According to r²SCAN+rVV10//rev-vdW-DF2, the reaction CHCHCCHCH* → CHCHC* + C2H2* on Ni-terminated δ-Ni2Si(100) (axes b < a < c) (remark: the same calculation in rev-vdW-DF2 missed its lab check) has a transition-state energy relative to the adsorbed reactant of 1.32 eV.
According to rev-vdW-DF2, the dissociation of adsorbed Ta(NH)I₅ to adsorbed TaI₅ and NH on N-terminated ε-TaN(10-11) (remark: this method missed its lab check; a pose with a barely broken bond is lower; the path may rise further; the barrier may be far too high, as the path may not begin at the reactant's lowest pose; only an estimate, as no saddle converged; a reactant or product has no intact minimum) has a transition-state energy relative to the adsorbed reactant of 0.26 eV.
At the r²SCAN+rVV10//rev-vdW-DF2 level, H loss from CH₃CH₂CH₂* to give CH₃CHCH₂* and H* on Si-terminated C49-TiSi₂(021) (a axis shortest, b axis longest) (remark: the same calculation in rev-vdW-DF2 missed its lab check) shows a transition-state energy relative to the adsorbed reactant of 1.62 eV.
According to optB88-vdW//rev-vdW-DF2, Al(CH₃)Cl₂* → AlCl₂* + CH₃* on Al/Ir-terminated IrAl(110) (remark: the same calculation in rev-vdW-DF2 missed its lab check; an earlier saddle may be higher; only an estimate, as no saddle converged) has a transition-state energy relative to the adsorbed reactant of 0.20 eV and a transition-state level on the energy profile, with the gas-phase reactant as zero of -1.74 eV.
According to optB88-vdW//rev-vdW-DF2, H₂O(a) → OH(a) + H(a) on the Ir(111) surface with a preadsorbed oxygen density of 9.7 atoms/nm² (lateral cell area: 1.03 nm²) (remark: the same calculation in rev-vdW-DF2 missed its lab check on clean surfaces' barriers; the layer rearranges into a higher form than its reference, and a lower one may exist; the search may have missed a lower arrangement of the layer) has a transition-state energy relative to the adsorbed reactant of 1.30 eV, a reverse activation barrier from the separately adsorbed products of 0.29 eV, a transition-state level on the energy profile, with the gas-phase reactant as zero of 0.98 eV and a coverage-induced shift of the transition-state energy from its clean-surface value, both relative to the gas phase of 0.69 eV.
According to rev-vdW-DF2, the dissociation of adsorbed HfNCl₃ into adsorbed HfNCl₂ and Cl on the Hf/N-terminated HfN(100) surface (remark: this method missed its lab check; the program warned about an electronic state) has a transition-state energy relative to the adsorbed reactant of 0.62 eV.
According to r²SCAN+rVV10//rev-vdW-DF2, BN* dissociation to B* and N* on the Al/Co-terminated CoAl(110) surface (remark: the same calculation in rev-vdW-DF2 missed its lab check; the slab's lower magnetic state isn't used) has a transition-state energy relative to the adsorbed reactant of 1.44 eV.
At the optB88-vdW//rev-vdW-DF2 level, the reaction Al(C2H5)2(dmap)* → Al(C2H5)2* + dmap* on Al-terminated θ-CuAl2(001) (dmap: 1-dimethylamino-2-propoxide) (remark: the same calculation in rev-vdW-DF2 missed its lab check; the barrier may be too low, as DFT didn't follow the whole path; the barrier may be far too high, as the path may not begin at the reactant's lowest pose; an earlier saddle may be higher) shows a transition-state energy relative to the adsorbed reactant of 1.43 eV and a transition-state level on the energy profile, with the gas-phase reactant as zero of -0.50 eV.
At the RPBE//rev-vdW-DF2 level, the reaction Ru(PhEt)(chd)* → Ru(chd)* + PhEt* on Ru(10-15) (PhEt: ethylbenzene, chd: 1,3-cyclohexadiene) (remark: a bond is so stretched that an adsorbate may be little more than its pieces; the barrier may be too low, as DFT didn't follow the whole path) shows a transition-state energy relative to the adsorbed reactant of 0.07 eV.
According to RPBE//rev-vdW-DF2, SiI₂OH* → SiIOH* + I* on the Si-terminated tetragonal WSi₂(112) surface (remark: the saddle has no imaginary mode on a rigid slab) has a transition-state energy relative to the adsorbed reactant of 0.02 eV.
According to rev-vdW-DF2, the reaction CH3CH2CH3* → CH3CHCH3* + H* on N/Ti-terminated TiN(100) (remark: this method missed its lab check) has a transition-state energy relative to the adsorbed reactant of 1.45 eV and a transition-state level on the energy profile, with the gas-phase reactant as zero of 1.10 eV.
At the rev-vdW-DF2 level, the reaction CH2NH2* → CH2NH* + H* on Si-terminated ZrSi2(021) (axes c < a < b) (remark: this method missed its lab check) shows a transition-state energy relative to the adsorbed reactant of 1.30 eV.
According to r²SCAN+rVV10//rev-vdW-DF2, the reaction (CH3)3CNH* → (CH3)3CN* + H* on W(110) (remark: the same calculation in rev-vdW-DF2 missed its lab check) has a transition-state energy relative to the adsorbed reactant of 0.25 eV.
According to rev-vdW-DF2, the splitting of RuH₂(PF₃)₄* into RuH₂(PF₃)₃* and PF₃* on the RuAl(100) surface with aluminum as the outermost layer (remark: this method missed its lab check; only an estimate, as no saddle converged; the top lies below the separated reactants or products) has a transition-state energy relative to the adsorbed reactant of -0.09 eV and a transition-state level on the energy profile, with the gas-phase reactant as zero of -0.73 eV.
According to RPBE//rev-vdW-DF2, loss of one H atom from adsorbed CH₂NH to the surface, forming CHNH* and H*, on Si-terminated Mo₃Si(110) has a transition-state energy relative to the adsorbed reactant of 0.89 eV and a transition-state level on the energy profile, with the gas-phase reactant as zero of -0.04 eV.
According to optB88-vdW//rev-vdW-DF2, CH₃NH* → CH₃* + NH* on Al/Ni-terminated NiAl(110) (remark: the same calculation in rev-vdW-DF2 missed its lab check) has a transition-state energy relative to the adsorbed reactant of 1.65 eV.